Computed values

With PET-OMAD-S (machine-learned potential), we obtain for Cu3Au-type PbPt₃ an isotropic aggregate VP of 3.567 km s⁻¹, an aggregate shear-wave velocity VS of 1.549 km s⁻¹ and a Debye temperature from elastic wave velocities of 203.2 K.

Calculations on tetragonal Mg₃STe₂ (space group I-4m2) with MACE-MPA-0 (machine-learned potential) yield a G_VRH of 14.77 GPa, a polycrystalline Young's modulus (Hill) of 39.69 GPa, a second-order elastic constant C11 of 68.99 GPa, a second-order elastic constant C12 of 23.69 GPa, a second-order elastic constant C13 of 35.20 GPa and a second-order elastic constant C33 of 54.94 GPa.

With DFT (LDA), we obtain for GeSi4C (space group P3m1) (+2% biaxial strain in the (0001) plane, other dimensions held) a DOS within ~0.2 eV of EF of 0.107 states/eV per atom.

Calculations on a nanosheet of In₃SbTe₆ (on the lattice of Bi3SbTe6) with DFT-HSE06 yield a calculated VBM–CBM gap of 0.86 eV.

With DFT-PBEsol, we obtain for SnGe7 (space group P3m1) (-1.5% biaxial strain in the (0001) plane) a volume of 23.7 Å³ per atom.

With DFT-PBE, we obtain for In2GaSb2As (space group Cm) (remark: without LO-TO splitting) a highest Γ-point phonon frequency of 226 cm⁻¹.

Calculations on monoclinic SnMg₂GeN₄ (space group Pc) with DFT-PBEsol yield an electron effective mass m* of 0.20 m₀.

Calculations on monoclinic NiHf₃Si₄ (space group Pm) (at 7.5 GPa) with DFT-PBEsol yield a volume of 15.0 Å³ per atom.

Calculations on CuInO2 (space group P4mm) (at 6 GPa) with WC yield a DOS within ~0.2 eV of EF of 0.278 states/eV per atom and an avg. Fermi velocity vF of 5.903 10⁵ m/s.

With RPBE, we obtain for hexagonal Ca₃SSe₂ (space group P-6m2) (P-6m2 order with 25% unlike pairs) (remark: doubtful: it includes the strain energy of another functional's geometry) an energy difference ΔE with respect to the P-6m2 arrangement having 38% dissimilar-atom pairs of -9.841 meV/atom.

With DFT-r2SCAN, we obtain for hexagonal Co₆NbGe₄Si₂ (space group P-6m2) a calculated VBM–CBM gap of 0.00 eV.

Calculations on rhombohedral AgLi₃F₄ (space group R-3m) with DFT-PBEsol yield a volume of 9.4 Å³ per atom.

With DFT-r2SCAN, we obtain for hcp Pd (space group P63/mmc) (+6.75% shear strain between [1-100] and [0001]) (remark: without LO-TO splitting) a highest Γ-point phonon frequency of 217 cm⁻¹.

Calculations on a sheet of Ge2SeTe with DFT-r2SCAN yield a calculated VBM–CBM gap of 0.74 eV.

With PBE+D3(BJ), we obtain for monoclinic GeSi₃O₈ (space group C2/m) a harmonic mean of the directional hole effective masses of 1.284 m₀.

Calculations on tetragonal Hg₂TeS (space group P4/mmm) (on the lattice of Pb2TeS) with DFT-PBEsol yield a calculated VBM–CBM gap of 0.00 eV.

Calculations on monoclinic ZnMnSb₂O₇ (space group C2) (+0.8% uniaxial strain along [010]) with DFT-PBE yield a largest single-site spin moment (m_max) of 4.420 Bohr magnetons, a strain energy of 0.057 meV/atom and a σ (uniaxial, tension positive) of 0.280 GPa.

Calculations on zirconium sulfocarbide MAX phase (space group P6₃/mmc) with DFT-PBEsol yield a DOS within ~0.2 eV of EF of 0.193 states/eV per atom.

Calculations on trigonal Co₂YLaO₆ (space group P-3m1) with DFT-r2SCAN (remark: not the ground state) yield a DOS within ~0.2 eV of EF of 0.173 states/eV per atom, a spin polarisation of the electronic states near the Fermi level of -32.62 % and a largest single-site spin moment (m_max) of 1.754 Bohr magnetons.

Calculations on W3Al (space group Pm-3n) with DFT-PBEsol yield an incompressibility of 268 GPa.

With DFT-PBE, we obtain for monoclinic GaIn₅Sb₆ (space group Pm) a density of 5.387 g cm⁻³, an average nearest-neighbor distance of 2.809 Å, a lattice parameter a of 8.036 Å, a unit-cell parameter b of 4.639 Å, a unit-cell edge length c of 11.36 Å and an angle between the a and c axes of the conventional cell of 90.00 °.

With DFT-PBE, we obtain for Li3GeC2 (space group Imm2) an electron effective mass m* of 0.80 m₀.

With HSE03, we obtain for LaLiTi2O6 (space group P4/mmm) a calculated smallest valence-to-conduction band gap at the same k-point of 3.474 eV.

When unstrained Zn2SiO4 (willemite, R-3) is measured, the band gap is 5.4 eV. Calculations on zinc orthosilicate phase II (+1.2% uniaxial strain along [001]) with DFT-PBEsol yield a calculated smallest valence-to-conduction band gap at the same k-point of 2.778 eV.